| formula | space group | system | theory | remark | result |
|---|---|---|---|---|---|
| barium aluminum tantalate | Fm-3m | neutral Ta_Al, 40-atom cell | PBEsol+SOC | doubtful: the moment doesn't fit the electron count, so bands are partly filled on this k-mesh | net spin moment of the cell 0.891 μB; largest spin moment on one atom 0.279 μB; largest orbital moment on one atom, in size 0.049 μB |
| 4H-germanium | P63/mmc | Mo_Ge (site 2 of 2), 1 in 32 | TM | - | net spin moment of the cell 2.004 μB; largest spin moment on one atom 1.560 μB |
| BaOSr2 | Fd-3m | K_Sr, 1 in 16 | GGA-PBEsol | doubtful | net spin moment of the cell 0.442 μB; largest spin moment on one atom 0.028 μB |
| Mg3Pb4S3Se4 | Cm | As_Se (site 4 of 4), 1 in 12 | N12 | doubtful: the moment doesn't fit the electron count, so bands are partly filled on this k-mesh | net spin moment of the cell 0.555 μB; largest spin moment on one atom 0.077 μB |
| powellite (calcium molybdenum oxide) | - | Er_Ca, 1 in 4 | r²SCAN | - | net spin moment of the cell 2 μB; largest spin moment on one atom 2.754 μB |
| CaInCl3 | Cmcm | Pb substituting for In, 1 in 6 | rVV10 | - | net spin moment of the cell 1 μB; largest spin moment on one atom 0.341 μB |
| 3R-silver gallate | - | Se_Ag, 1 in 7 | vdW-DF2 | doubtful | net spin moment of the cell 0.180 μB; largest spin moment on one atom 0.058 μB |
| As2Cs4Zn | R-3m | neutral Vac_Cs (4-fold site), 28-atom cell | r²SCAN | doubtful | net spin moment of the cell 0.248 μB; largest spin moment on one atom 0.015 μB |
| rhombohedral LaGaO3 | R-3c | Te substituting for Ga, 1 in 6 | Hartree-Fock | - | net spin moment of the cell 1 μB; largest spin moment on one atom 0.621 μB |
| Ni2SiO4 | Fd-3m | Be substituting for Ni, 25% Be | r²SCAN | - | net spin moment of the cell 6 μB; largest spin moment on one atom 1.674 μB |
| Ca6O8Sn | Fm-3m | H_O (6-fold site), 1 in 16 | GGA-PBEsol | doubtful | net spin moment of the cell 0.139 μB; largest spin moment on one atom 0.007 μB |
| Cs2SiF6 | Fm-3m | Sb substituting for Si, 1 in 4 | DFT-LDA | - | net spin moment of the cell 1 μB; largest spin moment on one atom 0.564 μB |
| As2Ga6P3Sb | Pm | neutral Vac_P (site 2 of 3), 24-atom cell | AM05 | doubtful | net spin moment of the cell 0.334 μB; largest spin moment on one atom 0.031 μB |
| cubic dimagnesium silicide | - | Mo_Mg, 1 in 16 | WC | doubtful | net spin moment of the cell 1.926 μB; largest spin moment on one atom 0.779 μB |
| C4K3N4O2Re | P-1 | neutral N_C (site 1 of 2), 28-atom cell | r²SCAN | - | net spin moment of the cell 1 μB |
| CdO2Zn | Cm | neutral Vac_Zn (site 3 of 4), 32-atom cell | r²SCAN | doubtful: the moment doesn't fit the electron count, so bands are partly filled on this k-mesh | net spin moment of the cell 1.871 μB; largest spin moment on one atom 0.407 μB |
| BaF5La | C2/c | neutral La_Ba, 28-atom cell | r²SCAN | - | net spin moment of the cell 1 μB; largest spin moment on one atom 0.263 μB |
| cupric sulfate | P-42c | N_O, 1 in 16 | r²SCAN | - | net spin moment of the cell 3 μB; largest spin moment on one atom 0.677 μB |
| tungstia | P4/nmm | Fe_W, 12.5% Fe | GGA-PBEsol | doubtful: the cell isn't fully relaxed | net spin moment of the cell 3.931 μB; largest spin moment on one atom 1.801 μB |
| Cr5CsS8 | C2/m | neutral Vac_Cr (site 3 of 3), 28-atom cell | r2SCAN+rVV10 | not the ground state | net spin moment of the cell 24 μB; largest spin moment on one atom 2.855 μB |
| discandium trisulfide | Fddd | Pt_Sc (site 1 of 2), 1 in 16 | r2SCAN+D3(BJ) | - | net spin moment of the cell 1 μB; largest spin moment on one atom 0.425 μB |
| BaHfO8P2 | C2/m | As_O (site 3 of 3), 1 in 32 | GGA-PBEsol | - | net spin moment of the cell 1 μB; largest spin moment on one atom 0.342 μB |
| AsBiNiO5 | P-1 | neutral Vac_Bi, 32-atom cell | TM | - | net spin moment of the cell 5.001 μB; largest spin moment on one atom 1.519 μB |
| F6GaIn | R-3 | Cd_In, 1 in 4 | optB88-vdW | - | net spin moment of the cell 1 μB; largest spin moment on one atom 0.115 μB |
| alpha-diarsenic tritelluride | - | tellurium-site vanadium (site 1 of 3), 5.56% V | rVV10 | - | net spin moment of the cell 2.998 μB; largest spin moment on one atom 2.207 μB |
| As2Ga4PSb | Pm | neutral Vac_Sb, 32-atom cell | r²SCAN | doubtful | net spin moment of the cell 0.500 μB; largest spin moment on one atom 0.107 μB |
| magnesium metasilicate post-perovskite | Cmcm | Ta_Mg, 1 in 12 | GGA-PBEsol | - | net spin moment of the cell 0.995 μB; largest spin moment on one atom 0.472 μB |
| AsB6P5 | Cm | neutral Vac_P (site 1 of 5), 24-atom cell | GGA-PBEsol | - | net spin moment of the cell 1 μB; largest spin moment on one atom 0.123 μB |
| zirconium trisulphide | P21/m | Y_Zr, 1 in 8 | rVV10 | doubtful: the moment doesn't fit the electron count, so bands are partly filled on this k-mesh | net spin moment of the cell 0.823 μB; largest spin moment on one atom 0.066 μB |
| Eu2H3Cl | P-3m1 | Br substituting for Cl, 1 in 4 | GGA-PBEsol | - | net spin moment of the cell 56 μB; largest spin moment on one atom 6.649 μB |
| As5Ga4In2P | P3m1 | Pb_In (next to 1 As and 3 P), 25% Pb | r²SCAN | doubtful | net spin moment of the cell 0.444 μB; largest spin moment on one atom 0.114 μB |
| scheelite-type SrMoO4 | I41/a | Co substituting for Mo, 1 in 8 | r²SCAN | doubtful | net spin moment of the cell 3 μB; largest spin moment on one atom 1.754 μB |